Simulation summary

When orthorhombic (NH4)4P4S8·2H2O [Pbam] is calculated with r²SCAN+rVV10, the mean Bader charge (N) is -1.17 e, the mean Bader charge (H) is 0.51 e, the mean Bader charge (P) is 1.17 e, the mean Bader charge (O) is -1.23 e and the mean Bader charge (S) is -0.97 e.
We ran r²SCAN on CaScMgPt2 [I-4m2] and found that its mean Bader charge (Ca) is 1.44 e, its mean Bader charge (Sc) is 1.53 e, its mean Bader charge (Mg) is 1.51 e and its mean Bader charge (Pt) is -2.24 e.
We ran r²SCAN+U on RbCrMo2O8 [P-3m1] and found that its mean Bader charge (Rb) is 0.90 e, its mean Bader charge (Cr) is 2.01 e, its mean Bader charge (Mo) is 2.77 e and its mean Bader charge (O) is -1.06 e.
When LaRh6Ge4 [P-6m2] is calculated with r²SCAN, the mean Bader charge (La) is 1.58 e, the mean Bader charge (Rh) is -0.44 e and the mean Bader charge (Ge) is 0.26 e.